ordered Hf₀.₂₅Ti₀.₇₅C (space group Pm-3m) / WC / density of states within about 0.2 eV of the Fermi level: 0.146 states/eV per atom
SbCu (space group P6₃/mmc) / r2SCAN meta-GGA / volume: 19.3 Å³ per atom